Computed values

formula  case  method  remark  result
clean (100)-oriented TiN surface  Cl atom (bonded to Ti of the surface) of the adsorbed product of the step AlCl3 → AlCl2* + Cl*, coverage 0.86 per nm²  RPBE ΔSCF on r2SCAN+rVV10 geometries  not checked against measurements; the product may have lower forms  Cl 2p3/2 BE shift (after adding the work function of the surface without adsorbates, reference: Cl attached to Al in AlCl3 vapor) -5.75 eV
bare m-HfO2(-111) surface  Cl atom (bonded to 2 Hf of the surface) of reacted WCl6 (split into Cl5W (on Hf and O) and Cl (on Hf)), coverage 0.76 per nm²  HSE06 ΔSCF on r2SCAN+rVV10 geometries  not checked against measurements; other products may be lower  Cl 2p3/2 XPS chemical shift referenced to the Cl atom bonded to W in the free WCl6 molecule -1.95 eV